Formula; Space group; Theory; Calculated band gap [eV]
monoclinic AgS2; P2_1/c, monoclinic; HSE06; 2.11